Within Boltzmann equation in r2SCAN+rVV10, CsNa2Sn3Sb3 (space group P3m1) (temperature: 300) is found to have a lattice thermal conductivity (κ<sub>xx</sub> + κ<sub>yy</sub> + κ<sub>zz</sub>)/3 at 300 K (r2SCAN, BTE) of 1.00 W m⁻¹ K⁻¹, a smallest eigenvalue of the κ<sub>L</sub> tensor at 300 K (r2SCAN-BTE) of 0.57 W m⁻¹ K⁻¹, a lattice thermal conductivity anisotropy ratio κ<sub>max</sub>/κ<sub>min</sub> at 300 K (BTE, r2SCAN) of 2.12, a r2SCAN Boltzmann-equation mean phonon linewidth relative to frequency at 300 K of 4.34 % and an off-diagonal share of the lattice thermal conductivity at 300 K from r2SCAN Boltzmann transport of 9.75 %. tetragonal SiTe<sub>2</sub> (space group I-42d) (temperature: 300) was studied in Boltzmann equation in r2SCAN, where its lattice thermal conductivity (κ<sub>xx</sub> + κ<sub>yy</sub> + κ<sub>zz</sub>)/3 at 300 K (r2SCAN, BTE) equals 3.27 W m⁻¹ K⁻¹, its smallest eigenvalue of the κ<sub>L</sub> tensor at 300 K (r2SCAN-BTE) equals 3.09 W m⁻¹ K⁻¹, its lattice thermal conductivity anisotropy ratio κ<sub>max</sub>/κ<sub>min</sub> at 300 K (BTE, r2SCAN) equals 1.17, its r2SCAN Boltzmann-equation mean phonon linewidth relative to frequency at 300 K equals 0.70 % and its off-diagonal share of the lattice thermal conductivity at 300 K from r2SCAN Boltzmann transport equals 2.00 %. Within Boltzmann equation in r2SCAN+rVV10, tetragonal ErOI (space group P4/nmm) (temperature: 300) is found to have a lattice thermal conductivity (κ<sub>xx</sub> + κ<sub>yy</sub> + κ<sub>zz</sub>)/3 at 300 K (r2SCAN, BTE) of 6.27 W m⁻¹ K⁻¹, a smallest eigenvalue of the κ<sub>L</sub> tensor at 300 K (r2SCAN-BTE) of 0.67 W m⁻¹ K⁻¹, a maximum-to-minimum directional phonon thermal conductivity ratio at 300 K from vdW-corrected r²SCAN of 13.4, an average frequency-normalised phonon broadening at 300 K from r2SCAN including dispersion interactions of 1.6 % and an off-diagonal share of the lattice thermal conductivity at 300 K from r2SCAN Boltzmann transport of 2.00 %. tetragonal Zn<sub>2</sub>AuAlTe<sub>4</sub> (space group I-42m) (temperature: 300) was studied in Boltzmann equation in r2SCAN, where its lattice thermal conductivity (κ<sub>xx</sub> + κ<sub>yy</sub> + κ<sub>zz</sub>)/3 at 300 K (r2SCAN, BTE) equals 1.40 W m⁻¹ K⁻¹, its smallest eigenvalue of the κ<sub>L</sub> tensor at 300 K (r2SCAN-BTE) equals 1.14 W m⁻¹ K⁻¹, its lattice thermal conductivity anisotropy ratio κ<sub>max</sub>/κ<sub>min</sub> at 300 K (BTE, r2SCAN) equals 1.33, its r2SCAN Boltzmann-equation mean phonon linewidth relative to frequency at 300 K equals 3.63 % and its off-diagonal share of the lattice thermal conductivity at 300 K from r2SCAN Boltzmann transport equals 7.32 %. Within Boltzmann equation in r2SCAN, orthorhombic Be<sub>3</sub>CoS<sub>4</sub> (space group Pmn2<sub>1</sub>) (temperature: 300) (remark: without scattering by spins) is found to have a lattice thermal conductivity (κ<sub>xx</sub> + κ<sub>yy</sub> + κ<sub>zz</sub>)/3 at 300 K (r2SCAN, BTE) of 36.81 W m⁻¹ K⁻¹, a r2SCAN phonon thermal conductivity κ<sub>ph</sub> in the direction of poorest heat conduction at 300 K of 34.5 W m⁻¹ K⁻¹ and a lattice thermal conductivity anisotropy ratio κ<sub>max</sub>/κ<sub>min</sub> at 300 K (BTE, r2SCAN) of 1.13. TiAuTl (space group F-43m) (temperature: 300) was studied in Boltzmann equation in r2SCAN, where its lattice thermal conductivity (κ<sub>xx</sub> + κ<sub>yy</sub> + κ<sub>zz</sub>)/3 at 300 K (r2SCAN, BTE) equals 8.29 W m⁻¹ K⁻¹, its smallest eigenvalue of the κ<sub>L</sub> tensor at 300 K (r2SCAN-BTE) equals 8.29 W m⁻¹ K⁻¹, its lattice thermal conductivity anisotropy ratio κ<sub>max</sub>/κ<sub>min</sub> at 300 K (BTE, r2SCAN) equals 1.00, its r2SCAN Boltzmann-equation mean phonon linewidth relative to frequency at 300 K equals 1.20 % and its off-diagonal share of the lattice thermal conductivity at 300 K from r2SCAN Boltzmann transport equals 1.00 %. chalcopyrite ZnSiP<sub>2</sub> (space group I-42d) (temperature: 300, grain: 20) was studied in Boltzmann equation in r2SCAN, where its lattice thermal conductivity (κ<sub>xx</sub> + κ<sub>yy</sub> + κ<sub>zz</sub>)/3 at 300 K (r2SCAN, BTE) equals 27.64 W m⁻¹ K⁻¹, its smallest eigenvalue of the κ<sub>L</sub> tensor at 300 K (r2SCAN-BTE) equals 27.52 W m⁻¹ K⁻¹, its lattice thermal conductivity anisotropy ratio κ<sub>max</sub>/κ<sub>min</sub> at 300 K (BTE, r2SCAN) equals 1.01, its r2SCAN Boltzmann-equation mean phonon linewidth relative to frequency at 300 K equals 0.62 %, its off-diagonal share of the lattice thermal conductivity at 300 K from r2SCAN Boltzmann transport equals 0.58 % and its direction-averaged κ<sub>L</sub> (r2SCAN, 300 K, 20 nm grains) equals 3.5 W m⁻¹ K⁻¹. Within Boltzmann equation in r2SCAN, orthorhombic HfSn<sub>3</sub>O<sub>8</sub> (space group Cmmm) (temperature: 300) is found to have a lattice thermal conductivity (κ<sub>xx</sub> + κ<sub>yy</sub> + κ<sub>zz</sub>)/3 at 300 K (r2SCAN, BTE) of 29.59 W m⁻¹ K⁻¹, a r2SCAN phonon thermal conductivity κ<sub>ph</sub> in the direction of poorest heat conduction at 300 K of 25.1 W m⁻¹ K⁻¹, a lattice thermal conductivity anisotropy ratio κ<sub>max</sub>/κ<sub>min</sub> at 300 K (BTE, r2SCAN) of 1.46, a r2SCAN Boltzmann-equation mean phonon linewidth relative to frequency at 300 K of 0.88 % and an off-diagonal share of the lattice thermal conductivity at 300 K from r2SCAN Boltzmann transport of 1.16 %. cubic Ra<sub>2</sub>AuP (space group Fm-3m) (temperature: 300) was studied in Boltzmann equation in r2SCAN+rVV10, where its lattice thermal conductivity (κ<sub>xx</sub> + κ<sub>yy</sub> + κ<sub>zz</sub>)/3 at 300 K (r2SCAN, BTE) equals 1.40 W m⁻¹ K⁻¹, its smallest eigenvalue of the κ<sub>L</sub> tensor at 300 K (r2SCAN-BTE) equals 1.40 W m⁻¹ K⁻¹, its lattice thermal conductivity anisotropy ratio κ<sub>max</sub>/κ<sub>min</sub> at 300 K (BTE, r2SCAN) equals 1.00, its r2SCAN Boltzmann-equation mean phonon linewidth relative to frequency at 300 K equals 2.53 % and its off-diagonal share of the lattice thermal conductivity at 300 K from r2SCAN Boltzmann transport equals 5.19 %. Within Boltzmann equation in r2SCAN, rhombohedral Cu<sub>4</sub>TiTeSe<sub>3</sub> (space group R3m) (temperature: 300) is found to have a lattice thermal conductivity (κ<sub>xx</sub> + κ<sub>yy</sub> + κ<sub>zz</sub>)/3 at 300 K (r2SCAN, BTE) of 3.30 W m⁻¹ K⁻¹, a smallest eigenvalue of the κ<sub>L</sub> tensor at 300 K (r2SCAN-BTE) of 3.18 W m⁻¹ K⁻¹, a lattice thermal conductivity anisotropy ratio κ<sub>max</sub>/κ<sub>min</sub> at 300 K (BTE, r2SCAN) of 1.06, a r2SCAN Boltzmann-equation mean phonon linewidth relative to frequency at 300 K of 3.02 % and an off-diagonal share of the lattice thermal conductivity at 300 K from r2SCAN Boltzmann transport of 2.96 %. monoclinic ordered Hf<sub>0.5</sub>Ti<sub>0.5</sub>S<sub>3</sub> (space group Pm) (temperature: 300) was studied in Boltzmann equation in r2SCAN+rVV10, where its lattice thermal conductivity (κ<sub>xx</sub> + κ<sub>yy</sub> + κ<sub>zz</sub>)/3 at 300 K (r2SCAN, BTE) equals 7.96 W m⁻¹ K⁻¹, its lattice thermal conductivity along the least conductive direction at 300 K (dispersion-corrected r2SCAN) equals 1.51 W m⁻¹ K⁻¹, its lattice thermal conductivity anisotropy ratio κ<sub>max</sub>/κ<sub>min</sub> at 300 K (BTE, r2SCAN) equals 9.62, its average frequency-normalised phonon broadening at 300 K from r2SCAN including dispersion interactions equals 2.4 % and its off-diagonal share of the lattice thermal conductivity at 300 K from r2SCAN Boltzmann transport equals 2.00 %. Within Boltzmann equation in r2SCAN, monoclinic In<sub>16</sub>O<sub>17</sub> (space group Cm) (temperature: 300) is found to have a lattice thermal conductivity (κ<sub>xx</sub> + κ<sub>yy</sub> + κ<sub>zz</sub>)/3 at 300 K (r2SCAN, BTE) of 2.43 W m⁻¹ K⁻¹, a smallest eigenvalue of the κ<sub>L</sub> tensor at 300 K (r2SCAN-BTE) of 1.09 W m⁻¹ K⁻¹, a lattice thermal conductivity anisotropy ratio κ<sub>max</sub>/κ<sub>min</sub> at 300 K (BTE, r2SCAN) of 2.98, a r2SCAN Boltzmann-equation mean phonon linewidth relative to frequency at 300 K of 7.79 % and an off-diagonal share of the lattice thermal conductivity at 300 K from r2SCAN Boltzmann transport of 33.57 %. cubic AcP (space group Fm-3m) (temperature: 300) was studied in Boltzmann equation in r2SCAN, where its lattice thermal conductivity (κ<sub>xx</sub> + κ<sub>yy</sub> + κ<sub>zz</sub>)/3 at 300 K (r2SCAN, BTE) equals 11.31 W m⁻¹ K⁻¹, its smallest eigenvalue of the κ<sub>L</sub> tensor at 300 K (r2SCAN-BTE) equals 11.31 W m⁻¹ K⁻¹, its lattice thermal conductivity anisotropy ratio κ<sub>max</sub>/κ<sub>min</sub> at 300 K (BTE, r2SCAN) equals 1.00, its r2SCAN Boltzmann-equation mean phonon linewidth relative to frequency at 300 K equals 2.20 % and its off-diagonal share of the lattice thermal conductivity at 300 K from r2SCAN Boltzmann transport equals 0.00 %. Within Boltzmann equation in r2SCAN+rVV10, monoclinic Hg<sub>2</sub>Se<sub>5</sub> (space group C2) (temperature: 300) is found to have a lattice thermal conductivity (κ<sub>xx</sub> + κ<sub>yy</sub> + κ<sub>zz</sub>)/3 at 300 K (r2SCAN, BTE) of 0.68 W m⁻¹ K⁻¹, a smallest eigenvalue of the κ<sub>L</sub> tensor at 300 K (r2SCAN-BTE) of 0.62 W m⁻¹ K⁻¹, a lattice thermal conductivity anisotropy ratio κ<sub>max</sub>/κ<sub>min</sub> at 300 K (BTE, r2SCAN) of 1.29, a r2SCAN Boltzmann-equation mean phonon linewidth relative to frequency at 300 K of 3.18 % and an off-diagonal share of the lattice thermal conductivity at 300 K from r2SCAN Boltzmann transport of 18.06 %. trigonal BeGaNS (space group P3m1) (temperature: 300, grain: 20) was studied in Boltzmann equation in r2SCAN, where its lattice thermal conductivity (κ<sub>xx</sub> + κ<sub>yy</sub> + κ<sub>zz</sub>)/3 at 300 K (r2SCAN, BTE) equals 74.00 W m⁻¹ K⁻¹, its smallest eigenvalue of the κ<sub>L</sub> tensor at 300 K (r2SCAN-BTE) equals 32.68 W m⁻¹ K⁻¹, its lattice thermal conductivity anisotropy ratio κ<sub>max</sub>/κ<sub>min</sub> at 300 K (BTE, r2SCAN) equals 2.90, its r2SCAN Boltzmann-equation mean phonon linewidth relative to frequency at 300 K equals 0.34 %, its off-diagonal share of the lattice thermal conductivity at 300 K from r2SCAN Boltzmann transport equals 0.24 % and its direction-averaged κ<sub>L</sub> (r2SCAN, 300 K, 20 nm grains) equals 12.19 W m⁻¹ K⁻¹. orthorhombic MnGe<sub>3</sub>O<sub>8</sub> (space group Cmmm) (temperature: 300) was studied in Boltzmann equation in r2SCAN (remark: without scattering by spins), where its lattice thermal conductivity (κ<sub>xx</sub> + κ<sub>yy</sub> + κ<sub>zz</sub>)/3 at 300 K (r2SCAN, BTE) equals 40.13 W m⁻¹ K⁻¹, its r2SCAN phonon thermal conductivity κ<sub>ph</sub> in the direction of poorest heat conduction at 300 K equals 32.3 W m⁻¹ K⁻¹ and its lattice thermal conductivity anisotropy ratio κ<sub>max</sub>/κ<sub>min</sub> at 300 K (BTE, r2SCAN) equals 1.61. rhombohedral ZnGaPS (space group R3m) (temperature: 300, grain: 20) was studied in Boltzmann equation in r2SCAN, where its lattice thermal conductivity (κ<sub>xx</sub> + κ<sub>yy</sub> + κ<sub>zz</sub>)/3 at 300 K (r2SCAN, BTE) equals 31.24 W m⁻¹ K⁻¹, its smallest eigenvalue of the κ<sub>L</sub> tensor at 300 K (r2SCAN-BTE) equals 30.31 W m⁻¹ K⁻¹, its lattice thermal conductivity anisotropy ratio κ<sub>max</sub>/κ<sub>min</sub> at 300 K (BTE, r2SCAN) equals 1.09, its r2SCAN Boltzmann-equation mean phonon linewidth relative to frequency at 300 K equals 1.20 %, its off-diagonal share of the lattice thermal conductivity at 300 K from r2SCAN Boltzmann transport equals 0.37 % and its direction-averaged κ<sub>L</sub> (r2SCAN, 300 K, 20 nm grains) equals 4.44 W m⁻¹ K⁻¹. monoclinic K<sub>2</sub>HgZn<sub>2</sub>SnTe<sub>6</sub> (space group C2/c) (temperature: 300) was studied in Boltzmann equation in r2SCAN+rVV10, where its lattice thermal conductivity (κ<sub>xx</sub> + κ<sub>yy</sub> + κ<sub>zz</sub>)/3 at 300 K (r2SCAN, BTE) equals 0.28 W m⁻¹ K⁻¹, its smallest eigenvalue of the κ<sub>L</sub> tensor at 300 K (r2SCAN-BTE) equals 0.21 W m⁻¹ K⁻¹, its lattice thermal conductivity anisotropy ratio κ<sub>max</sub>/κ<sub>min</sub> at 300 K (BTE, r2SCAN) equals 1.60, its average frequency-normalised phonon broadening at 300 K from r2SCAN including dispersion interactions equals 6.5 % and its relative coherence contribution to the lattice thermal conductivity at 300 K (dispersion-corrected r2SCAN) equals 52 %. monoclinic MgBe<sub>4</sub>S<sub>5</sub> (space group P2<sub>1</sub>) (temperature: 300) was studied in Boltzmann equation in r2SCAN+rVV10, where its lattice thermal conductivity (κ<sub>xx</sub> + κ<sub>yy</sub> + κ<sub>zz</sub>)/3 at 300 K (r2SCAN, BTE) equals 28.90 W m⁻¹ K⁻¹, its lattice thermal conductivity along the least conductive direction at 300 K (dispersion-corrected r2SCAN) equals 26.5 W m⁻¹ K⁻¹, its lattice thermal conductivity anisotropy ratio κ<sub>max</sub>/κ<sub>min</sub> at 300 K (BTE, r2SCAN) equals 1.23, its r2SCAN Boltzmann-equation mean phonon linewidth relative to frequency at 300 K equals 0.56 % and its off-diagonal share of the lattice thermal conductivity at 300 K from r2SCAN Boltzmann transport equals 1.08 %. triclinic LiLa<sub>2</sub>O<sub>2</sub>(AsO<sub>4</sub>) (space group P-1) (temperature: 300) was studied in Boltzmann equation in r2SCAN, where its lattice thermal conductivity (κ<sub>xx</sub> + κ<sub>yy</sub> + κ<sub>zz</sub>)/3 at 300 K (r2SCAN, BTE) equals 4.66 W m⁻¹ K⁻¹, its r2SCAN phonon thermal conductivity κ<sub>ph</sub> in the direction of poorest heat conduction at 300 K equals 2.99 W m⁻¹ K⁻¹, its r2SCAN anisotropy ratio (max/min) of the lattice thermal conductivity κ<sub>L</sub> at 300 K equals 1.9, its mean phonon Γ/ω (r2SCAN, 300 K) equals 1.9 % and its off-diagonal share of the lattice thermal conductivity at 300 K from r2SCAN Boltzmann transport equals 8.63 %. Within Boltzmann equation in r2SCAN, In4Ga3N7 (space group P31) (temperature: 300) is found to have a lattice thermal conductivity (κ<sub>xx</sub> + κ<sub>yy</sub> + κ<sub>zz</sub>)/3 at 300 K (r2SCAN, BTE) of 37.10 W m⁻¹ K⁻¹, a smallest eigenvalue of the κ<sub>L</sub> tensor at 300 K (r2SCAN-BTE) of 36.75 W m⁻¹ K⁻¹, a lattice thermal conductivity anisotropy ratio κ<sub>max</sub>/κ<sub>min</sub> at 300 K (BTE, r2SCAN) of 1.03, a r2SCAN Boltzmann-equation mean phonon linewidth relative to frequency at 300 K of 0.28 % and an off-diagonal share of the lattice thermal conductivity at 300 K from r2SCAN Boltzmann transport of 0.68 %. hexagonal ScAlO<sub>3</sub> (space group P6<sub>3</sub>cm) (temperature: 300, grain: 20) was studied in Boltzmann equation in r2SCAN, where its lattice thermal conductivity (κ<sub>xx</sub> + κ<sub>yy</sub> + κ<sub>zz</sub>)/3 at 300 K (r2SCAN, BTE) equals 17.44 W m⁻¹ K⁻¹, its smallest eigenvalue of the κ<sub>L</sub> tensor at 300 K (r2SCAN-BTE) equals 17.10 W m⁻¹ K⁻¹, its lattice thermal conductivity anisotropy ratio κ<sub>max</sub>/κ<sub>min</sub> at 300 K (BTE, r2SCAN) equals 1.06, its r2SCAN Boltzmann-equation mean phonon linewidth relative to frequency at 300 K equals 1.30 %, its off-diagonal share of the lattice thermal conductivity at 300 K from r2SCAN Boltzmann transport equals 6.00 % and its direction-averaged κ<sub>L</sub> (r2SCAN, 300 K, 20 nm grains) equals 6 W m⁻¹ K⁻¹. Within Boltzmann equation in r2SCAN, orthorhombic LaNdZr<sub>2</sub>O<sub>7</sub> (space group Imma) (temperature: 300) is found to have a lattice thermal conductivity (κ<sub>xx</sub> + κ<sub>yy</sub> + κ<sub>zz</sub>)/3 at 300 K (r2SCAN, BTE) of 1.36 W m⁻¹ K⁻¹, a smallest eigenvalue of the κ<sub>L</sub> tensor at 300 K (r2SCAN-BTE) of 1.30 W m⁻¹ K⁻¹, a lattice thermal conductivity anisotropy ratio κ<sub>max</sub>/κ<sub>min</sub> at 300 K (BTE, r2SCAN) of 1.11, a mean phonon Γ/ω (r2SCAN, 300 K) of 8.0 % and a proportion of the phonon thermal conductivity due to interband tunnelling at 300 K in r2SCAN of 44 %. Within Boltzmann equation in r2SCAN+rVV10, claudetite (As<sub>2</sub>O<sub>3</sub>) (space group P2<sub>1</sub>/c) (temperature: 300) is found to have a lattice thermal conductivity (κ<sub>xx</sub> + κ<sub>yy</sub> + κ<sub>zz</sub>)/3 at 300 K (r2SCAN, BTE) of 2.13 W m⁻¹ K⁻¹, a smallest eigenvalue of the κ<sub>L</sub> tensor at 300 K (r2SCAN-BTE) of 1.14 W m⁻¹ K⁻¹, a maximum-to-minimum directional phonon thermal conductivity ratio at 300 K from vdW-corrected r²SCAN of 3.1, an average frequency-normalised phonon broadening at 300 K from r2SCAN including dispersion interactions of 2.8 % and an off-diagonal share of the lattice thermal conductivity at 300 K from r2SCAN Boltzmann transport of 9.00 %. rhombohedral Al<sub>4</sub>Si<sub>4</sub>C<sub>7</sub> (space group R-3m) (temperature: 300) was studied in Boltzmann equation in r2SCAN, where its lattice thermal conductivity (κ<sub>xx</sub> + κ<sub>yy</sub> + κ<sub>zz</sub>)/3 at 300 K (r2SCAN, BTE) equals 69.90 W m⁻¹ K⁻¹, its r2SCAN phonon thermal conductivity κ<sub>ph</sub> in the direction of poorest heat conduction at 300 K equals 43.61 W m⁻¹ K⁻¹, its r2SCAN anisotropy ratio (max/min) of the lattice thermal conductivity κ<sub>L</sub> at 300 K equals 1.9, its mean phonon Γ/ω (r2SCAN, 300 K) equals 0.5 % and its off-diagonal share of the lattice thermal conductivity at 300 K from r2SCAN Boltzmann transport equals 0.51 %. Within Boltzmann equation in r2SCAN, rhombohedral TlAl<sub>3</sub>Te<sub>5</sub> (space group R32) (temperature: 300) is found to have a lattice thermal conductivity (κ<sub>xx</sub> + κ<sub>yy</sub> + κ<sub>zz</sub>)/3 at 300 K (r2SCAN, BTE) of 0.51 W m⁻¹ K⁻¹, a smallest eigenvalue of the κ<sub>L</sub> tensor at 300 K (r2SCAN-BTE) of 0.42 W m⁻¹ K⁻¹, a lattice thermal conductivity anisotropy ratio κ<sub>max</sub>/κ<sub>min</sub> at 300 K (BTE, r2SCAN) of 1.63, a mean phonon Γ/ω (r2SCAN, 300 K) of 1.8 % and a proportion of the phonon thermal conductivity due to interband tunnelling at 300 K in r2SCAN of 24 %. triclinic Ba<sub>4</sub>Pb<sub>2</sub>Mg<sub>11</sub>F<sub>34</sub> (space group P-1) (temperature: 300) was studied in Boltzmann equation in r2SCAN, where its lattice thermal conductivity (κ<sub>xx</sub> + κ<sub>yy</sub> + κ<sub>zz</sub>)/3 at 300 K (r2SCAN, BTE) equals 1.57 W m⁻¹ K⁻¹, its smallest eigenvalue of the κ<sub>L</sub> tensor at 300 K (r2SCAN-BTE) equals 1.45 W m⁻¹ K⁻¹, its lattice thermal conductivity anisotropy ratio κ<sub>max</sub>/κ<sub>min</sub> at 300 K (BTE, r2SCAN) equals 1.17, its mean phonon Γ/ω (r2SCAN, 300 K) equals 3.5 % and its off-diagonal share of the lattice thermal conductivity at 300 K from r2SCAN Boltzmann transport equals 45.76 %. monoclinic Sr<sub>2</sub>EuNb<sub>4</sub>O<sub>8</sub>Te (space group P2<sub>1</sub>/m) (temperature: 300) was studied in Boltzmann equation in r2SCAN (remark: without scattering by spins), where its lattice thermal conductivity (κ<sub>xx</sub> + κ<sub>yy</sub> + κ<sub>zz</sub>)/3 at 300 K (r2SCAN, BTE) equals 8.77 W m⁻¹ K⁻¹, its r2SCAN phonon thermal conductivity κ<sub>ph</sub> in the direction of poorest heat conduction at 300 K equals 1.94 W m⁻¹ K⁻¹ and its r2SCAN anisotropy ratio (max/min) of the lattice thermal conductivity κ<sub>L</sub> at 300 K equals 6.4. Within Boltzmann equation in r2SCAN, trigonal MgWSiO<sub>6</sub> (space group P312) (temperature: 300, grain: 20) is found to have a lattice thermal conductivity (κ<sub>xx</sub> + κ<sub>yy</sub> + κ<sub>zz</sub>)/3 at 300 K (r2SCAN, BTE) of 18.21 W m⁻¹ K⁻¹, a smallest eigenvalue of the κ<sub>L</sub> tensor at 300 K (r2SCAN-BTE) of 16.27 W m⁻¹ K⁻¹, a lattice thermal conductivity anisotropy ratio κ<sub>max</sub>/κ<sub>min</sub> at 300 K (BTE, r2SCAN) of 1.36, a r2SCAN Boltzmann-equation mean phonon linewidth relative to frequency at 300 K of 1.08 %, an off-diagonal share of the lattice thermal conductivity at 300 K from r2SCAN Boltzmann transport of 2.07 % and a direction-averaged κ<sub>L</sub> (r2SCAN, 300 K, 20 nm grains) of 6 W m⁻¹ K⁻¹. Within Boltzmann equation in r2SCAN, Y2GeO5 (space group Pnma) (temperature: 300) is found to have a lattice thermal conductivity (κ<sub>xx</sub> + κ<sub>yy</sub> + κ<sub>zz</sub>)/3 at 300 K (r2SCAN, BTE) of 8.61 W m⁻¹ K⁻¹, a r2SCAN phonon thermal conductivity κ<sub>ph</sub> in the direction of poorest heat conduction at 300 K of 6.90 W m⁻¹ K⁻¹, a lattice thermal conductivity anisotropy ratio κ<sub>max</sub>/κ<sub>min</sub> at 300 K (BTE, r2SCAN) of 1.73, a r2SCAN Boltzmann-equation mean phonon linewidth relative to frequency at 300 K of 2.04 % and an off-diagonal share of the lattice thermal conductivity at 300 K from r2SCAN Boltzmann transport of 6.10 %. Within Boltzmann equation in r2SCAN, orthorhombic BaTaNbSe<sub>4</sub> (space group Pbcm) (temperature: 300) is found to have a lattice thermal conductivity (κ<sub>xx</sub> + κ<sub>yy</sub> + κ<sub>zz</sub>)/3 at 300 K (r2SCAN, BTE) of 3.67 W m⁻¹ K⁻¹, a smallest eigenvalue of the κ<sub>L</sub> tensor at 300 K (r2SCAN-BTE) of 1.90 W m⁻¹ K⁻¹, a lattice thermal conductivity anisotropy ratio κ<sub>max</sub>/κ<sub>min</sub> at 300 K (BTE, r2SCAN) of 2.52, a r2SCAN Boltzmann-equation mean phonon linewidth relative to frequency at 300 K of 0.81 % and an off-diagonal share of the lattice thermal conductivity at 300 K from r2SCAN Boltzmann transport of 2.11 %. CsNbWTe4 (space group Pbcm) (temperature: 300) was studied in Boltzmann equation in r2SCAN, where its lattice thermal conductivity (κ<sub>xx</sub> + κ<sub>yy</sub> + κ<sub>zz</sub>)/3 at 300 K (r2SCAN, BTE) equals 1.92 W m⁻¹ K⁻¹, its smallest eigenvalue of the κ<sub>L</sub> tensor at 300 K (r2SCAN-BTE) equals 0.50 W m⁻¹ K⁻¹, its lattice thermal conductivity anisotropy ratio κ<sub>max</sub>/κ<sub>min</sub> at 300 K (BTE, r2SCAN) equals 5.30, its r2SCAN Boltzmann-equation mean phonon linewidth relative to frequency at 300 K equals 0.97 % and its off-diagonal share of the lattice thermal conductivity at 300 K from r2SCAN Boltzmann transport equals 3.09 %.